{"compound": "2H-MoSe2 (P63/mmc) with 6.25% of the Se atoms replaced by Cl (2.0×10²¹ cm⁻³)", "system": "bulk layered crystal, periodic array of neutral dopants, at the undoped r2SCAN+rVV10 lattice, a competing form, site symmetry m", "method": "r²SCAN+rVV10", "remark": "not checked against measurements", "energy relative to the preferred configuration with 3m site symmetry [eV]": 0.01, "avg. NN bond length at the Cl atom [Å]": 2.565, "minimum nearest-neighbour distance of Cl [Å]": 2.499, "largest distance from Cl to a nearest neighbor [Å]": 2.696, "Cl displacement from the substitutional site [Å]": 0.11, "total moment μ_tot per dopant [μB]": 0.96}